Calculations on Pt3V2SSe9 (P3m1) with PBE+D3(BJ) yield a net spin moment of 0.2 μB/atom.
With PET-OMat-S (machine-learned potential), we obtain for In3AlSb4 (R3m) (+4.5% biaxial strain in the (0001) plane, other dimensions held) a strain-induced change in total energy of 38.16 meV per atom and a mean in-plane stress σ∥ (positive = tensile) of 3.479 GPa.
With SevenNet-0+D3(BJ) (machine-learned potential), we obtain for ordered Sn0.25Si0.75O2 (C2/m) (C2/m-ordered) an energy relative to the P2/m ordering of 1.133 meV per atom.
Calculations on BaFeSnTe4 (I-4) with PBEsol yield a net spin moment of 0.6 μB/atom.
With PBEsol, we obtain for a sheet of Hf2SnS3Se3 (-1.5% biaxial strain in its plane) (remark: doubtful) an electron affinity (EA) of 5.7 eV.
With PBEsol, we obtain for ordered Ga0.5Al0.5P (P3m1) ((11-20) in-plane biaxial strain of +2.4%, no out-of-plane cell relaxation) (remark: doubtful) a conduction-band effective mass of 0.13 m_0.
With PBE, we obtain for Al2InAsP2 (Cm) (remark: doubtful) a conduction-band effective mass of 0.35 m_0.
In experiments on unstrained ZrN (NaCl type, Fm-3m), the band gap is 0 eV (a metal, no gap). Calculations on ZrN (zirconium(III) nitride) (P63/mmc) (keeping the TaN lattice) with LDA yield a calculated bandgap of 0.0 eV.